First-principles data

formula	space group	theory	result
Ta-W-Mo compound TaW2Mo8	C2/m	r²SCAN	⟨V_Bader⟩(Ta) 14.7 Å3; ⟨V_Bader⟩(W) 16.9 Å3; ⟨V_Bader⟩(Mo) 15.7 Å3
calcium silver plutonium sulfide (CaAg2PuS4)	I-4m2	r²SCAN	mean energy of the filled sulfur 3p states measured from the Fermi level -2.98 eV